Simulation summary

Compound	Symmetry	System	Method	Remark	Surface formation energy [J/m^2]
Hf2Zr2TiN5	I4mm	(110) facet, slab thickness = 4.5 Å	HSE	doubtful: it includes the strain energy of another functional's geometry	1.56
CuCd2InS4	I-42m	(100) surface, 14.1 Å film	PET-OMat-S (machine-learned potential)	-	0.80
Pt8Ge	I4/mmm	(001) facet, slab thickness = 7.9 Å	r²SCAN	-	1.79
LiScPdSn	F-43m	(110) facet, slab thickness = 6.8 Å	DFT-LDA	doubtful: it includes the strain energy of another functional's geometry	1.52